First-principles data

Formula; Space group; Theory; Remark; Result
cubic antiperovskite Ba3NSb; Pm-3m, no. 221; PBE0; -; calculated smallest direct gap 1.281 eV
BiAgO2; P4mm, no. 99; r2SCAN meta-GGA; doubtful: the gap is so narrow that the bands may be inverted; hole mass (harmonic mean over directions) 0.534 m_e